Computed values

Within DFT (LDA), potassium sulfide(111) surface (Fm-3m) (4.2 Å film) is found to have a valence band maximum below the vacuum level of 3.4 eV. A two-dimensional (2D) nanosheet of HgI2-type zinc chloride (2 layers) was studied in r²SCAN+D3(BJ), where its valence band maximum below the vacuum level equals 8.0 eV. A two-dimensional (2D) nanosheet of 3R-molybdenum diselenide (1 layer) was studied in HSEsol, where its valence band maximum below the vacuum level equals 5.8 eV. Within HSE06@PBE, a two-dimensional (2D) nanosheet of 1T-hafnium diselenide (P-3m1) (2 layers) is found to have a valence band maximum below the vacuum level of 6.0 eV. In5NP2As2(11-20) surface (R3m) (8.3 Å film) was studied in DFT (PBE), where its valence band maximum below the vacuum level equals 5.1 eV. A two-dimensional (2D) nanosheet of 2H-tin disulfide (P-3m1) (4 layers) was studied in HSE03, where its valence band maximum below the vacuum level equals 7.1 eV. Experiment gives SnS2 (P-3m1) an ionisation energy of 6.44 eV (single crystal, 300 K, slight surface contamination, possible band bending, XPS). Within WC, Pb3GeSn2(11-20) surface (P3m1) (7.1 Å film) is found to have a valence band maximum below the vacuum level of 4.0 eV. Within r²SCAN+D3(BJ), a sheet of 4H-SnSe2 (P63mc) (1 layer) is found to have a valence band maximum below the vacuum level of 6.3 eV. Within PBE+D3(BJ), a two-dimensional (2D) nanosheet of W2MoS6 (tungsten molybdenum sulfide) (Cm) (1 layer) is found to have a valence band maximum below the vacuum level of 5.8 eV. Within DFT (PBEsol), ordered GaAs0.25Sb0.75(010) surface (Cm) (8.5 Å film) is found to have a valence band maximum below the vacuum level of 4.6 eV. SnGeSi(010) surface (Cm) (6.2 Å film, hydrogen-capped) was studied in rVV10, where its valence band maximum below the vacuum level equals 4.8 eV. A two-dimensional (2D) nanosheet of SnPtSSe3 (Pm) (2 layers) was studied in DFT (PBE) (remark: doubtful), where its valence band maximum below the vacuum level equals 5.5 eV.